{"compound": "orthorhombic CoFeHo", "space_group": "Imma", "method": "r2SCAN", "mean ε2 of the transitions between bands from 800 to 2500 nm": 36.7, "mean absorption of a small sphere in water from 700 to 1350 nm [μm² per μm³]": 3.81, "mean absorption of a small sphere in water from 400 to 700 nm [μm² per μm³]": 14.3}
{"compound": "cubic Ga3PtSc4", "space_group": "Im-3m", "method": "r2SCAN", "mean ε2 of the transitions between bands from 800 to 2500 nm": 39.2, "mean absorption of a small sphere in water from 700 to 1350 nm [μm² per μm³]": 5.7, "mean absorption of a small sphere in water from 400 to 700 nm [μm² per μm³]": 15.0}
{"compound": "Y4Pd3Ga16", "space_group": "P4/mmm", "method": "r2SCAN", "mean ε2 of the transitions between bands from 800 to 2500 nm": 42.0, "mean absorption of a small sphere in water from 700 to 1350 nm [μm² per μm³]": 3.22, "mean absorption of a small sphere in water from 400 to 700 nm [μm² per μm³]": 10.7}
{"compound": "hexagonal Co3U2Ge", "space_group": "P6_3/mmc", "method": "r2SCAN", "mean ε2 of the transitions between bands from 800 to 2500 nm": 46.3, "mean absorption of a small sphere in water from 700 to 1350 nm [μm² per μm³]": 2.8, "mean absorption of a small sphere in water from 400 to 700 nm [μm² per μm³]": 9.6}
{"compound": "Mo2C", "space_group": "P-31m", "method": "r2SCAN", "mean ε2 of the transitions between bands from 800 to 2500 nm": 48.2, "mean absorption of a small sphere in water from 700 to 1350 nm [μm² per μm³]": 4.7, "mean absorption of a small sphere in water from 400 to 700 nm [μm² per μm³]": 10.9}
{"compound": "cubic GaCu7", "space_group": "Fm-3m", "method": "r2SCAN", "mean ε2 of the transitions between bands from 800 to 2500 nm": 30.2, "mean absorption of a small sphere in water from 700 to 1350 nm [μm² per μm³]": 1.4, "mean absorption of a small sphere in water from 400 to 700 nm [μm² per μm³]": 24.4}
{"compound": "orthorhombic GaCoMn2", "space_group": "Imm2", "method": "r2SCAN", "mean ε2 of the transitions between bands from 800 to 2500 nm": 28.5, "mean absorption of a small sphere in water from 700 to 1350 nm [μm² per μm³]": 3.8, "mean absorption of a small sphere in water from 400 to 700 nm [μm² per μm³]": 11.4}
{"compound": "cubic Zn9Fe4", "space_group": "I-43m", "method": "r2SCAN", "mean ε2 of the transitions between bands from 800 to 2500 nm": 38.3, "mean absorption of a small sphere in water from 700 to 1350 nm [μm² per μm³]": 3.59, "mean absorption of a small sphere in water from 400 to 700 nm [μm² per μm³]": 13.4}